{"formula": "monoclinic Zn₃In₃₆CrN₄₀", "sg": "Pm, monoclinic", "xc": "r²SCAN", "E_form [eV/atom]": -0.1}
{"formula": "trigonal Sb₄Te", "sg": "P-3m1, trigonal", "xc": "r2SCAN+D4", "density ρ [g/cm3]": 6.52, "density of states at the Fermi level [per eV per atom]": 0.305}
{"formula": "tetragonal Y₄Ag₂Sb", "sg": "I-42d, tetragonal", "xc": "r2SCAN+rVV10", "shear modulus G [GPa]": 14, "elastic modulus (E) [GPa]": 40}
{"formula": "monoclinic MnSb₂S₄", "sg": "C2/m, monoclinic", "xc": "r2SCAN+rVV10", "magnetic moment [μ_B/atom]": 0.0}